| compound | space group | system | theory | result |
|---|---|---|---|---|
| ordered Ga0.875Al0.125P | F-43m, cubic | 2p core orbital of gallium, reference: gallium, in space group 64 | DFT (r2SCAN) | binding energy EB (E_VBM = 0) 1116.43 eV; binding energy shift ΔEB 0.03 eV; initial-state shift -0.65 eV; final-state screening contribution to the chemical shift 0.68 eV |
| Zn4B6O12S | I-43m, cubic | 2p3/2 core orbital of sulfur | hybrid DFT (HSE06) | binding energy EB (E_VBM = 0) 159.61 eV |